Simulation summary

r²SCAN with spin–orbit coupling run on Pb2Al2Si2O9 (space group #60) finished: spin-splitting energy ΔE (VB) = 0.00 meV, spin-splitting parameter α of the valence band = 0.00 eV Å, CB spin splitting = 0.00 meV, SOC-induced spin-splitting parameter α (conduction band) = 0.00 eV Å
r²SCAN with spin–orbit coupling run on Rb3ZnCl5 (space group #140) finished: spin-splitting energy ΔE (VB) = 0.00 meV, spin-splitting parameter α of the valence band = 0.00 eV Å, CB spin splitting = 0.00 meV, SOC-induced spin-splitting parameter α (conduction band) = 0.00 eV Å
r²SCAN with spin–orbit coupling run on Sr2CePtO6 (space group #12) finished: spin-splitting energy ΔE (VB) = 0.00 meV, spin-splitting parameter α of the valence band = 0.00 eV Å, CB spin splitting = 0.00 meV, SOC-induced spin-splitting parameter α (conduction band) = 0.00 eV Å
r²SCAN with spin–orbit coupling run on Cs2MgBe2S4 (space group #12) finished: spin-splitting energy ΔE (VB) = 0.00 meV, spin-splitting parameter α of the valence band = 0.00 eV Å, CB spin splitting = 0.00 meV, SOC-induced spin-splitting parameter α (conduction band) = 0.00 eV Å
r²SCAN with spin–orbit coupling run on C2H12O4S (space group #14) finished: spin-splitting energy ΔE (VB) = 0.00 meV, spin-splitting parameter α of the valence band = 0.00 eV Å, CB spin splitting = 0.00 meV, SOC-induced spin-splitting parameter α (conduction band) = 0.00 eV Å
r²SCAN with spin–orbit coupling run on LiTl2SbS4 (space group #82) finished: spin-splitting energy ΔE (VB) = 0.00 meV, CB spin splitting = 58 meV
r²SCAN with spin–orbit coupling run on IrHBr4 (space group #15) finished: spin-splitting energy ΔE (VB) = 0.00 meV, spin-splitting parameter α of the valence band = 0.00 eV Å, CB spin splitting = 0.00 meV, SOC-induced spin-splitting parameter α (conduction band) = 0.00 eV Å
r²SCAN with spin–orbit coupling run on C2H2CaO4 (space group P43212) finished: spin-splitting energy ΔE (VB) = 2 meV, CB spin splitting = 0.00 meV